DFT results

| crystal | space group | method | volumetric mass density [g/cm3] | mean nearest-neighbor separation [Å] | a [Å] | c-axis length [Å] | mean radius of the first coordination shell around the niobium site [Å] |
|---|---|---|---|---|---|---|---|
| Al₄Nb₃ | I4/mmm, #139 | r²SCAN | 5.444 | 2.755 | 3.292 | 21.77 | 2.816 |